First-principles data

hydroxylated monoclinic HfO2(-111), with 2.3 terminal OH and 2.3 bridging OH per nm², after replacing 1.5 OH per nm² by Cl, 1.31 nm² cell by r2SCAN+rVV10 (remark: from a provisional projection) => pre-modification mean ICOHP of the back bonds to O that survive, at surface Hf that becomes bonded to 1 added Cl -4.13 eV, mean ICOHP per intact Hf–O back bond in the modified surface, surface Hf carrying 1 added Cl -4.36 eV
initially clean bixbyite In2O3(111) with 5.1 O atoms per nm² each replaced by 2 Br, cell area 1.78 nm² by r2SCAN+rVV10 (remark: a rebuilt layer, which a real surface needn't reach; from a provisional projection) => pre-modification mean ICOHP of the back bonds to O that survive, at surface In that becomes bonded to 1 added Br -3.58 eV, mean ICOHP per intact In–O back bond in the modified surface, surface In carrying 1 added Br -3.60 eV